Relaxed structures from a DFT study of interstitial Cu at the threading mixed (a+c) dislocation in ZnO (P63mc)

They can include metastable forms and reference structures, such as a clean host or a free molecule. Learned potentials proposed many of the starting structures, and made any amorphous part.

The defect in the dipole's cell (CuO336Zn336, charge +1), relaxed in r2SCAN:
673
Lattice="19.4025 -19.5811 2.2742 19.1206 19.5811 -3.3933 0 0 10.4225" pbc="T T T"
O 21.905 9.31 -1.962
O 17.114 12.107 -1.991
O 23.564 12.135 -1.991
O 20.358 12.111 -1.923
O 15.625 14.993 -1.902
Zn 28.36 7.518 -1.766
O 18.913 14.92 -1.804
O 22.148 14.934 -1.814
Zn 13.827 10.265 -1.631
Zn 26.734 10.269 -1.616
O 17.665 17.729 -1.587
O 20.88 17.722 -1.597
Zn 15.417 7.344 -1.504
Zn 26.897 4.756 -1.368
Zn 25.162 7.498 -1.429
Zn 17.034 10.207 -1.411
Zn 23.523 10.271 -1.39
Zn 15.482 13.064 -1.423
Zn 25.19 13.072 -1.406
Zn 18.697 7.419 -1.307
Zn 21.953 7.468 -1.281
Zn 20.288 10.234 -1.324
Zn 18.731 13.018 -1.284
Zn 21.973 13.048 -1.279
Zn 17.285 15.827 -1.151
Zn 20.512 4.673 -1.104
Zn 23.731 4.702 -1.148
Zn 20.538 15.831 -1.115
Zn 35.754 0.903 -0.958
Zn 28.894 2.118 -1.002
Zn 32.56 1.242 -0.913
Zn 25.724 1.952 -0.903
Zn 19.288 18.624 -0.877
Zn 30.638 -0.519 -0.781
Zn 19.349 1.909 -0.825
Zn 22.544 1.915 -0.833
O 32.916 4.77 -0.658
Zn 27.612 -0.776 -0.565
Zn 21.308 -0.88 -0.491
Zn 24.492 -0.871 -0.511
O 8.457 1.947 -0.52
O 11.656 1.891 -0.539
Zn 34.598 3.735 -0.419
O 7.222 4.708 -0.288
Zn 26.546 -3.644 -0.187
Zn 13.012 0.562 -0.226
O 10.555 4.625 -0.125
O 9.033 7.474 -0.078
O 31.715 -4.423 0.003
Zn 29.867 -3.58 0.011
Zn 3.656 0.924 0.032
Zn 6.854 0.938 0.01
Zn 10.033 0.882 -0.006
O 29.89 4.788 0.039
Zn 28.38 -6.485 0.13
Zn 17.032 -3.74 0.142
O 10.702 10.313 0.08
Zn 5.589 3.736 0.245
O 12.311 7.382 0.178
O 28.274 7.549 0.198
Zn 8.837 3.715 0.306
O 13.959 4.404 0.352
Zn 7.365 6.538 0.438
O 13.873 10.304 0.361
O 26.668 10.309 0.352
Zn 31.63 -6.369 0.545
Zn 12.129 3.57 0.514
Zn 31.59 4.007 0.453
O 15.474 7.36 0.493
O 25.123 7.501 0.538
O 12.35 -4.72 0.633
O 26.86 4.73 0.597
Zn 10.598 6.463 0.61
Zn 29.949 6.66 0.625
O 17.061 10.233 0.575
O 23.488 10.296 0.582
O 15.512 13.113 0.563
O 25.129 13.126 0.566
Zn 15.587 -6.57 0.682
O 33.843 -1.723 0.703
O 18.72 7.41 0.677
O 21.947 7.46 0.693
O 20.284 10.252 0.654
O 18.729 13.06 0.697
O 21.94 13.091 0.697
O 10.75 -7.48 0.797
O 17.247 4.552 0.775
O 23.733 4.67 0.824
Zn 12.24 9.267 0.815
Zn 28.34 9.405 0.813
O 17.279 15.889 0.833
Zn 33.367 -3.646 0.936
O 20.528 4.632 0.878
Zn 13.829 6.319 0.943
O 20.506 15.891 0.866
Zn 14.052 -3.918 1.039
O 35.76 1.002 1.027
O 32.59 1.381 1.041
O 28.976 2.001 0.96
Zn 13.816 12.188 1.001
O 22.573 1.862 1.148
O 25.765 1.895 1.073
Zn 26.778 6.623 1.081
Zn 15.411 9.258 1.086
Zn 25.128 9.37 1.127
O 19.246 18.691 1.1
O 7.597 -7.456 1.182
Zn 12.43 -6.58 1.216
O 9.302 -4.681 1.205
O 30.649 -0.494 1.159
O 16.165 1.722 1.176
O 19.37 1.838 1.159
Zn 28.493 3.877 1.171
Zn 17.085 12.099 1.229
Zn 23.574 12.142 1.248
Zn 17.08 6.471 1.257
Zn 23.579 6.563 1.319
Zn 18.666 9.299 1.257
Zn 21.914 9.339 1.273
Zn 20.348 12.109 1.309
Zn 15.582 14.949 1.276
Zn 10.827 -9.328 1.4
Zn 35.513 -0.924 1.434
O 27.613 -0.841 1.382
Zn 15.58 3.625 1.354
Zn 20.348 6.533 1.374
Zn 18.895 14.889 1.414
Zn 22.135 14.914 1.418
O 6.207 -4.626 1.468
O 11.33 -1.943 1.509
O 14.921 -1.375 1.544
O 21.327 -0.95 1.49
O 24.52 -0.933 1.466
Zn 25.357 3.783 1.471
O 34.537 3.881 1.536
O 18.115 -1.015 1.551
Zn 32.518 -0.616 1.585
Zn 18.895 3.732 1.552
Zn 22.154 3.752 1.577
Zn 17.658 17.664 1.638
Zn 20.863 17.683 1.631
Zn 9.258 -6.564 1.699
O 8.169 -1.816 1.652
O 12.968 0.591 1.729
Zn 10.951 -3.832 1.758
O 23.337 -3.739 1.777
O 26.574 -3.714 1.805
O 4.968 -1.825 1.751
Zn 27.424 1.077 1.786
Zn 30.716 1.545 1.807
O 20.131 -3.751 1.855
Zn 29.328 -1.622 1.947
Zn 17.817 0.91 1.921
Zn 20.985 0.957 1.893
Zn 24.195 0.978 1.858
Zn 34.25 1.97 1.851
O 20.132 -14.89 2.041
O 23.354 -14.882 1.96
O 21.911 -6.543 2.03
O 25.158 -6.53 2.013
O 3.675 0.966 2.012
O 6.88 0.99 1.988
O 10.05 0.959 1.965
O 21.9 -12.114 2.114
O 25.147 -12.101 2.085
O 23.573 -9.324 2.1
O 26.833 -9.313 2.15
O 28.427 -6.535 2.122
O 16.968 -3.877 2.102
Zn 7.83 -3.704 2.085
O 29.896 -3.593 2.058
Zn 14.851 0.635 2.098
O 20.345 -9.341 2.208
O 18.701 -6.588 2.223
Zn 4.64 -3.712 2.232
Zn 22.935 -1.843 2.202
Zn 26.131 -1.811 2.21
O 5.612 3.784 2.228
O 16.967 -14.84 2.254
O 18.69 -12.096 2.29
Zn 19.752 -1.853 2.267
Zn 13.048 -1.449 2.331
Zn 9.829 -0.966 2.339
O 31.395 3.702 2.301
O 8.879 3.784 2.295
Zn 19.852 -18.689 2.356
Zn 16.579 -1.969 2.366
Zn 6.592 -0.913 2.427
O 7.388 6.579 2.42
Zn 21.767 -15.876 2.55
O 17.123 -9.326 2.485
O 31.672 -6.319 2.545
Zn 21.753 -4.645 2.521
Zn 24.954 -4.625 2.491
Zn 28.206 -4.632 2.452
Zn 3.373 -0.93 2.482
O 12.212 3.676 2.516
O 15.494 -12.072 2.632
O 15.497 -6.542 2.645
Zn 33.078 4.675 2.59
O 10.64 6.501 2.596
O 29.865 6.561 2.59
Zn 18.583 -15.9 2.677
Zn 23.535 -13.059 2.681
Zn 25.197 -10.244 2.737
Zn 23.539 -7.443 2.675
Zn 26.769 -7.43 2.732
Zn 18.629 -4.69 2.702
Zn 11.732 1.742 2.682
Zn 2.08 1.857 2.741
Zn 5.285 1.887 2.706
Zn 8.493 1.877 2.713
Zn 20.326 -13.075 2.779
Zn 21.985 -10.265 2.773
Zn 28.442 -10.237 2.846
Zn 20.355 -7.471 2.792
O 12.285 9.268 2.81
O 28.269 9.342 2.778
O 13.928 -9.299 2.905
O 13.853 -3.66 2.893
O 33.398 -3.569 2.932
Zn 7.24 4.674 2.938
O 13.885 6.316 2.946
Zn 17.157 -13.046 3.032
Zn 18.787 -10.256 2.965
Zn 30.034 -7.377 2.955
O 26.708 6.542 3.049
O 13.913 12.14 2.998
O 12.323 -12.039 3.11
Zn 17.173 -7.462 3.088
Zn 31.579 -4.402 3.104
O 28.371 3.731 3.139
Zn 10.536 4.576 3.087
Zn 9.008 7.461 3.142
O 15.465 9.224 3.081
O 25.091 9.329 3.095
O 12.341 -6.498 3.184
Zn 15.508 -4.653 3.193
O 17.12 6.426 3.246
O 18.693 9.272 3.24
O 21.908 9.311 3.248
O 17.14 12.084 3.219
O 23.569 12.135 3.219
Zn 15.603 -10.234 3.315
Zn 30.046 4.739 3.263
O 23.54 6.509 3.292
Zn 10.66 10.293 3.293
O 20.37 12.105 3.287
O 15.74 14.94 3.276
O 10.742 -9.271 3.366
O 35.478 -0.858 3.408
O 15.646 3.545 3.36
O 25.279 3.715 3.443
O 20.348 6.485 3.354
Zn 12.245 7.357 3.388
Zn 28.363 7.513 3.44
O 18.955 14.906 3.399
O 22.164 14.932 3.395
Zn 14.002 -12.978 3.477
O 32.475 -0.572 3.542
O 18.906 3.662 3.541
Zn 13.841 4.394 3.533
Zn 14.012 -7.455 3.553
O 22.121 3.681 3.558
Zn 13.839 10.238 3.578
Zn 26.737 10.268 3.594
O 17.687 17.722 3.624
O 20.891 17.723 3.613
O 9.171 -6.494 3.666
O 10.81 -3.697 3.721
Zn 15.419 7.333 3.706
Zn 12.419 -10.197 3.77
O 24.127 0.901 3.842
O 27.313 1.047 3.77
O 30.641 1.373 3.789
O 34.228 2.099 3.832
Zn 26.89 4.77 3.847
Zn 25.161 7.503 3.783
Zn 17.041 10.191 3.8
Zn 23.525 10.272 3.822
Zn 15.508 13.031 3.782
Zn 25.194 13.072 3.804
Zn 12.518 -4.663 3.883
Zn 33.842 -1.861 3.92
O 29.138 -1.409 3.886
O 17.778 0.837 3.897
O 20.941 0.879 3.873
Zn 18.698 7.414 3.904
Zn 21.949 7.472 3.93
Zn 20.29 10.231 3.886
Zn 18.744 13.011 3.924
Zn 21.979 13.048 3.931
Zn 10.848 -7.435 4.043
Zn 17.209 4.6 3.986
O 7.74 -3.625 4.056
O 14.772 0.579 4.057
Zn 20.507 4.675 4.107
Zn 23.717 4.718 4.067
Zn 17.349 15.818 4.064
Zn 20.562 15.832 4.097
O 4.581 -3.648 4.207
O 19.703 -1.928 4.245
O 22.886 -1.912 4.183
O 26.075 -1.884 4.198
Zn 28.908 2.127 4.183
O 19.861 -18.635 4.337
O 16.584 -2.097 4.341
O 12.961 -1.317 4.294
O 9.738 -0.874 4.325
Zn 35.758 0.899 4.252
Zn 32.553 1.312 4.285
Zn 25.694 2.001 4.315
Zn 19.303 18.625 4.336
Zn 7.639 -7.441 4.428
Cu 28.859 -3.116 4.385
O 6.519 -0.838 4.406
Zn 30.719 -0.521 4.424
Zn 16.146 1.856 4.389
Zn 19.344 1.911 4.387
Zn 22.531 1.925 4.38
O 21.775 -15.83 4.529
Zn 9.335 -4.709 4.454
O 21.685 -4.693 4.495
O 24.891 -4.679 4.476
O 28.094 -4.735 4.535
O 3.317 -0.865 4.46
O 32.973 4.842 4.538
O 18.572 -15.835 4.651
O 23.536 -13.022 4.658
O 21.958 -10.249 4.747
O 25.201 -10.225 4.717
O 23.513 -7.457 4.651
O 26.791 -7.435 4.717
O 18.529 -4.752 4.668
Zn 6.205 -4.646 4.708
Zn 21.297 -0.875 4.722
Zn 24.46 -0.853 4.69
Zn 27.527 -0.65 4.704
O 2.026 1.914 4.718
O 5.24 1.944 4.684
O 8.456 1.946 4.691
O 11.655 1.89 4.673
O 20.305 -13.038 4.752
O 28.475 -10.218 4.835
O 20.293 -7.484 4.761
Zn 11.25 -2.069 4.751
Zn 14.888 -1.298 4.777
Zn 18.095 -0.904 4.776
Zn 34.624 3.776 4.789
O 18.732 -10.244 4.932
Zn 8.134 -1.868 4.883
O 7.223 4.707 4.924
O 17.106 -12.996 4.997
O 30.108 -7.373 4.959
Zn 23.282 -3.673 5.012
Zn 4.944 -1.862 4.981
Zn 13.01 0.561 4.986
Zn 18.292 -17.734 5.106
O 17.078 -7.499 5.054
O 15.347 -4.763 5.147
Zn 20.121 -3.671 5.09
Zn 26.441 -3.667 5.08
O 10.556 4.623 5.086
O 9.034 7.472 5.134
Zn 23.397 -14.915 5.194
Zn 25.131 -6.499 5.232
O 31.988 -4.538 5.168
Zn 3.656 0.922 5.243
Zn 6.853 0.937 5.221
Zn 10.032 0.881 5.205
O 29.846 4.823 5.235
Zn 20.206 -14.927 5.281
Zn 25.155 -12.107 5.317
O 15.518 -10.254 5.279
Zn 23.579 -9.303 5.336
Zn 21.914 -6.493 5.265
O 10.704 10.3 5.288
O 13.902 -13.023 5.439
Zn 21.94 -12.119 5.353
Zn 26.813 -9.304 5.376
Zn 28.393 -6.485 5.397
Zn 17.027 -3.738 5.354
O 12.312 7.375 5.39
O 28.255 7.562 5.406
Zn 17.092 -14.882 5.503
Zn 18.769 -12.104 5.535
Zn 20.384 -9.316 5.451
O 13.903 -7.505 5.516
Zn 18.739 -6.531 5.467
Zn 5.59 3.735 5.457
Zn 8.837 3.714 5.518
Zn 31.594 4.208 5.615
O 13.96 4.399 5.564
Zn 7.366 6.536 5.65
O 13.887 10.271 5.573
O 26.662 10.314 5.562
O 12.328 -10.25 5.735
Zn 17.195 -9.331 5.728
Zn 31.678 -6.433 5.746
Zn 12.129 3.568 5.726
O 15.479 7.346 5.704
O 12.351 -4.719 5.844
O 26.857 4.718 5.815
Zn 10.598 6.46 5.822
Zn 29.93 6.693 5.834
O 25.121 7.497 5.751
O 17.067 10.222 5.788
O 23.488 10.294 5.795
O 15.531 13.097 5.774
O 25.128 13.129 5.777
Zn 15.593 -12.11 5.87
Zn 15.586 -6.57 5.892
Zn 30.76 -3.324 5.879
O 33.89 -1.76 5.916
O 18.723 7.404 5.89
O 21.949 7.455 5.906
O 20.287 10.249 5.866
O 18.738 13.059 5.908
O 21.943 13.092 5.908
O 10.751 -7.48 6.008
O 17.251 4.546 5.987
O 23.739 4.66 6.04
Zn 12.241 9.259 6.028
Zn 28.334 9.415 6.025
O 17.305 15.885 6.049
O 20.531 4.627 6.091
O 20.516 15.892 6.078
Zn 14.017 -9.34 6.151
Zn 33.587 -3.688 6.207
O 30.786 -1.396 6.198
O 35.745 0.992 6.237
O 29.034 1.968 6.172
Zn 13.83 6.314 6.156
Zn 13.853 12.139 6.228
Zn 14.051 -3.915 6.251
O 32.5 1.233 6.283
O 25.8 1.875 6.297
Zn 26.775 6.615 6.294
Zn 15.423 9.239 6.304
Zn 25.129 9.366 6.338
O 19.246 18.691 6.313
Zn 12.432 -12.088 6.359
O 7.6 -7.456 6.393
Zn 12.43 -6.58 6.427
O 9.304 -4.681 6.416
O 16.168 1.719 6.388
O 19.377 1.835 6.372
O 22.586 1.858 6.362
Zn 28.493 3.861 6.369
Zn 17.104 12.085 6.441
Zn 17.085 6.464 6.471
Zn 23.58 6.557 6.533
Zn 18.673 9.291 6.471
Zn 21.918 9.335 6.486
Zn 20.356 12.105 6.52
Zn 23.576 12.141 6.459
Zn 15.649 14.914 6.531
Zn 10.826 -9.328 6.609
Zn 35.536 -0.933 6.646
Zn 15.581 3.623 6.566
Zn 20.351 6.528 6.588
Zn 18.917 14.883 6.634
Zn 22.142 14.913 6.632
O 6.214 -4.627 6.678
O 11.332 -1.942 6.72
O 21.342 -0.951 6.703
O 24.545 -0.936 6.668
O 27.734 -0.879 6.664
Zn 25.36 3.768 6.691
O 34.513 3.838 6.743
O 14.923 -1.375 6.755
O 18.121 -1.016 6.763
Zn 32.495 -0.698 6.818
Zn 18.899 3.728 6.766
Zn 22.156 3.748 6.791
Zn 20.865 17.685 6.845
Zn 9.259 -6.563 6.91
O 8.172 -1.815 6.862
O 12.969 0.592 6.941
Zn 17.658 17.668 6.853
Zn 10.952 -3.83 6.969
O 23.36 -3.735 6.994
O 4.974 -1.824 6.961
Zn 27.471 1.073 7.016
Zn 34.202 1.923 7.03
O 18.229 -17.667 7.083
O 20.141 -3.749 7.068
O 26.638 -3.735 7.057
Zn 17.822 0.91 7.133
Zn 20.993 0.956 7.107
Zn 24.21 0.975 7.072
Zn 30.789 1.865 7.066
O 23.357 -14.882 7.171
O 21.915 -6.537 7.241
O 25.156 -6.527 7.215
O 3.674 0.969 7.224
O 6.88 0.992 7.199
O 10.051 0.961 7.177
O 20.141 -14.888 7.252
O 21.906 -12.112 7.326
O 25.149 -12.101 7.296
O 23.577 -9.321 7.313
O 16.972 -3.875 7.313
Zn 7.834 -3.703 7.296
Zn 14.852 0.634 7.309
O 20.352 -9.335 7.42
O 26.836 -9.316 7.36
O 18.707 -6.581 7.433
O 28.429 -6.51 7.379
Zn 4.65 -3.711 7.443
Zn 22.955 -1.837 7.421
Zn 26.147 -1.819 7.398
O 5.611 3.786 7.44
O 31.391 3.771 7.446
O 16.997 -14.82 7.467
O 18.705 -12.085 7.501
Zn 19.762 -1.85 7.479
Zn 29.284 -1.796 7.455
Zn 13.049 -1.449 7.543
O 8.879 3.787 7.507
Zn 19.853 -18.691 7.566
O 30.04 -3.778 7.605
Zn 16.583 -1.967 7.577
Zn 9.831 -0.964 7.551
Zn 6.596 -0.912 7.638
O 7.387 6.582 7.632
O 17.135 -9.312 7.694
O 31.729 -6.401 7.743
Zn 21.767 -4.638 7.733
Zn 24.977 -4.627 7.715
Zn 3.38 -0.928 7.694
O 12.212 3.679 7.728
Zn 21.773 -15.877 7.762
O 15.521 -12.041 7.835
Zn 33.11 4.672 7.826
O 10.64 6.506 7.809
O 29.862 6.57 7.798
Zn 18.596 -15.9 7.89
Zn 23.538 -13.059 7.893
Zn 23.542 -7.439 7.887
Zn 26.764 -7.431 7.927
O 15.5 -6.537 7.856
Zn 18.636 -4.683 7.914
Zn 28.266 -4.607 7.866
Zn 11.734 1.744 7.893
Zn 5.285 1.889 7.917
Zn 8.494 1.879 7.924
Zn 20.334 -13.074 7.991
Zn 21.988 -10.264 7.985
Zn 25.199 -10.244 7.95
Zn 20.36 -7.464 8.003
Zn 2.077 1.858 7.952
O 12.282 9.278 8.023
O 28.267 9.343 7.99
Zn 28.442 -10.24 8.062
O 13.931 -9.293 8.116
O 13.854 -3.658 8.105
Zn 7.239 4.676 8.15
Zn 17.173 -13.028 8.246
Zn 18.794 -10.247 8.177
Zn 30.05 -7.387 8.155
O 33.471 -3.607 8.186
O 13.884 6.322 8.158
O 13.87 12.184 8.227
O 12.324 -12.031 8.327
Zn 17.179 -7.45 8.299
O 28.388 3.717 8.339
Zn 10.536 4.579 8.298
O 26.711 6.533 8.263
O 15.453 9.241 8.298
O 25.089 9.326 8.306
O 12.34 -6.495 8.395
Zn 15.51 -4.649 8.404
Zn 31.73 -4.544 8.445
Zn 9.007 7.465 8.353
Zn 15.616 -10.208 8.528
Zn 30.039 4.768 8.505
O 17.117 6.432 8.459
O 23.544 6.499 8.505
O 18.685 9.28 8.453
Zn 10.658 10.308 8.506
O 10.739 -9.266 8.577
O 35.467 -0.861 8.623
O 15.647 3.547 8.572
O 20.347 6.485 8.566
Zn 12.245 7.364 8.599
Zn 14.034 -12.912 8.695
O 25.294 3.684 8.661
Zn 13.842 4.398 8.745
Zn 14.014 -7.448 8.763
O 32.407 -0.625 8.76
O 18.908 3.663 8.754
O 22.126 3.675 8.77
O 9.17 -6.491 8.878
O 10.81 -3.695 8.933
O 30.626 1.368 8.946
Zn 12.418 -10.184 8.98
O 27.353 0.968 8.983
O 34.214 2.071 9.003
Zn 12.518 -4.661 9.094
Zn 33.837 -1.861 9.137
O 17.781 0.836 9.109
O 20.947 0.876 9.084
O 24.137 0.883 9.051
Zn 17.21 4.603 9.197
Zn 10.848 -7.431 9.255
O 7.741 -3.623 9.267
O 14.774 0.579 9.268
O 4.584 -3.646 9.419
O 22.902 -1.914 9.397
O 26.086 -1.904 9.368
O 29.25 -1.828 9.414
O 19.856 -18.633 9.548
O 19.709 -1.929 9.456
O 12.962 -1.317 9.506
O 9.738 -0.872 9.536
Zn 7.638 -7.437 9.64
O 16.586 -2.097 9.553
O 6.519 -0.836 9.618
Zn 16.149 1.856 9.599
O 21.771 -15.829 9.741
Zn 9.336 -4.707 9.666
O 21.704 -4.689 9.707
O 24.945 -4.668 9.692
O 3.317 -0.864 9.672
O 18.563 -15.84 9.865
O 23.535 -13.021 9.87
O 25.202 -10.222 9.929
O 23.517 -7.449 9.864
O 26.779 -7.429 9.912
O 18.536 -4.752 9.88
Zn 6.207 -4.644 9.921
O 28.258 -4.609 9.882
O 2.026 1.914 9.928
O 5.24 1.945 9.895
O 20.301 -13.04 9.965
O 21.957 -10.248 9.959
O 28.474 -10.211 10.05
O 20.293 -7.484 9.972
Zn 11.25 -2.067 9.963
Zn 14.89 -1.298 9.988
Zn 18.1 -0.906 9.987
O 18.729 -10.251 10.145
Zn 8.134 -1.866 10.095
O 17.096 -13.014 10.212
O 30.104 -7.368 10.155
Zn 23.318 -3.678 10.217
Zn 4.944 -1.86 10.194
Zn 18.279 -17.739 10.317
O 17.078 -7.501 10.265
Zn 20.133 -3.673 10.3
Zn 23.395 -14.914 10.405
O 15.349 -4.763 10.358
Zn 20.199 -14.93 10.493
Zn 25.154 -12.104 10.528
O 15.517 -10.259 10.493
Zn 23.579 -9.299 10.546
Zn 21.914 -6.491 10.476
Zn 25.131 -6.485 10.453
Zn 21.937 -12.119 10.565
Zn 26.811 -9.295 10.589
Zn 17.071 -14.904 10.713
O 13.902 -13.033 10.654
Zn 18.761 -12.113 10.746
Zn 20.381 -9.318 10.662
O 13.903 -7.505 10.727
Zn 18.739 -6.531 10.68
O 12.328 -10.249 10.943
Zn 17.194 -9.332 10.943
Zn 15.595 -12.112 11.093
Zn 14.017 -9.339 11.363
Zn 12.434 -12.084 11.569
O 18.227 -17.67 12.292
